PbTi₃O₇ (space group P2₁/m) / GFN1-xTB (tight binding) / computed maximum bandgap in the neighbourhood of the Fermi energy 1.471 eV / computed E_LUMO − E_HOMO 1.471 eV
Ca3ZnAl3Ge2 (space group P-62m), (10-10) surface, 18.1 Å film / r2SCAN+SOC (remark: doubtful: it includes the strain energy of another functional's geometry) / surface formation energy 0.95 J m⁻²
RuPdAs (space group F-43m), (110) surface, 10.1 Å film / GAM / work function 4.50 eV
Au3SnSb2 (space group Fmmm) / PET-OMAD-S (machine-learned potential) / volume per atom 22.7 A^3/atom